## AgAu4Zn3 in P4/mmm
r²SCAN results
nearest-neighbour bond length d(Au–Zn): 2.71 Å
nearest-neighbour bond length d(Ag–Au): 2.84 Å

## C₄H₁₂F₃FeN₂O₄S in P-1
r2SCAN+rVV10 results
average QTAIM atomic volume of N: 10.0 Å^3
average QTAIM atomic volume of H: 4.4 Å^3
average QTAIM atomic volume of Fe: 7.3 Å^3
average QTAIM atomic volume of C: 7.9 Å^3
average QTAIM atomic volume of O: 16.3 Å^3
average QTAIM atomic volume of S: 3.6 Å^3

## Ac(OH)₂Cl in P2₁/m
r²SCAN results
V_zz at the Ac nucleus: 23.9 ×10²¹ V/m²
quadrupole asymmetry parameter for actinium: 0.19
V_zz at the Cl nucleus: 1.50 ×10²¹ V/m²
quadrupole asymmetry parameter for chlorine: 0.66
absolute value of eQV_zz/h at the chlorine nucleus: 2.95 MHz
highest zero-field quadrupole resonance frequency of the Cl nuclei: 1.58 MHz

## Sr2AuGa3Al4 in P-4m2
r²SCAN results
Sr 4d partial density of states at the Fermi level per eV per Sr atom: 0.27
Au 5d partial density of states at the Fermi level per eV per Au atom: 0.090
Ga 4s partial density of states at the Fermi level per eV per Ga atom: 0.017
Ga 4p partial density of states at the Fermi level per eV per Ga atom: 0.22
Al 3p partial density of states at the Fermi level per eV per Al atom: 0.21

## PmLuSe₃ in Cmcm
r2SCAN+rVV10 results
nearest-neighbour bond length d(Lu–Se): 2.71 Å
nearest-neighbour bond length d(Pm–Se): 2.89 Å

## Ba₃YAl₂O₈ in P2/c
r²SCAN results
formation enthalpy: -3.15 eV atom⁻¹

## Sc₅Cu₂Al₄ in Pbam
r²SCAN results
unscreened free-carrier plasma energy ħω_p: 2.74 eV
lowest bare plasma energy over all polarisations: 1.42 eV
energy of the lowest plasmon mode: 14.09 eV
quasi-static Q_LSPR (−ε_1/ε_2) at 633 nm: 0.03
solar absorptance of an opaque sample: 42 %
fraction of daylight transmitted by a 10-nm-thick film: 23 %

## Tl₂MnZr₂Se₆ in C2/m
r2SCAN+rVV10 results
magnetization M: 0.00 μ_B/atom

## Na2TlAsS4 in Pmn21
r2SCAN+rVV10 results
nearest-neighbour bond length d(As–S): 2.17 Å
nearest-neighbour bond length d(Na–S): 2.70 Å
nearest-neighbour bond length d(Tl–S): 2.91 Å

## Ni5Pt3 in P4/mmm
r²SCAN results
imaginary part of the dielectric constant due to interband transitions at 3 eV: 12
imaginary part of the dielectric constant due to interband transitions at 5 eV: 5.5

## NbCoRhCu in F-43m
r²SCAN results
absorption cross section per unit volume of a small sphere in water from 400 to 700 nm: 8.5 μm²/μm³
absorption cross section per unit volume of a small sphere in water from 700 to 1350 nm: 3.7 μm²/μm³

## V₁₂Pt₃Si in Pmmm
r²SCAN results
ε′(633 nm): -6.7
imaginary permittivity ε″ at 633 nm: 42

## KGeClF2 in P21/m
r²SCAN results
volume per atom: 22.3 A^3/atom

## Y₆Sb₃TeSe₂ in C2/m
r2SCAN+rVV10 results
per-atom electron population of the occupied Te(5s) states: 1.6
barycentre of the filled part of the Te 5s band referenced to the Fermi energy: -12.88 eV
per-atom electron population of the occupied Te(5p) states: 4.5
barycentre of the filled part of the Te 5p band referenced to the Fermi energy: -4.53 eV
per-atom electron population of the occupied Se(4p) states: 4.7
barycentre of the filled part of the Se 4p band referenced to the Fermi energy: -5.03 eV

## Rb2PrNpO6 in Fm-3m
HSE results
remark: 4f levels left out
theoretical VBM–CBM gap: 3.17 eV

## PtAu₂Sn₄ in C2/m
r²SCAN results
ω_p: 5.82 eV
Fermi-surface rms average of v_F: 9.40 ×10⁵ m/s
resistivity–mean free path product (ρλ): 14.5 ×10⁻¹⁶ Ω m²
ω_p,min: 4.39 eV
plasma frequency along the direction where it is highest: 6.92 eV
ρλ along the most favorable axis: 11.1 ×10⁻¹⁶ Ω m²